Simulation summary

MACE-MPA-0 (machine-learned potential) run on Zr2VN2 (space group C2/m), (100) surface, 9.0 Å film finished: surface energy = 2.35 J/m²
mBEEF run on HgZnTe2 (space group Pmn21), (100) surface, 6.6 Å film finished: calculated smallest direct gap = 1.376 eV
PBEsol run on AgTeSe4 (space group #13) finished: density of states within about 0.4 eV of the Fermi level = 0.436 states/eV per atom
PBEsol run on 211 MAX phase AlTi2C, bismuth at the titanium position (BiTi), 1 out of 16 finished: density of states within about 0.4 eV of the Fermi level = 0.414 states/eV per atom
rev-vdW-DF2 run on cubic pyrochlore calcium pyrotantalate, bismuth at the calcium position (BiCa), 1 out of 8 (remark: doubtful: it includes the strain energy of another functional's geometry) finished: substitution energy = 5.69 eV
r2SCAN+D3(BJ)-ATM run on K2RbSbBr6 (space group #146), selenium at the bromine position (SeBr) (site 2 of 2), 1 out of 18 (remark: doubtful: it includes the strain energy of another functional's geometry) finished: substitution energy = 2.46 eV
r²SCAN run on Ba3RuN3 (space group P63/m), (0001) surface, 5.5 Å film finished: work function = 2.25 eV
PBEsol+SOC run on α-cristobalite silica (space group #92), neutral vacancy on the silicon sublattice (VSi), 24 atoms/cell finished: net spin moment of the cell = 4 μB, largest spin moment on one atom = 0.772 μB, largest orbital moment on one atom, in size = 0.002 μB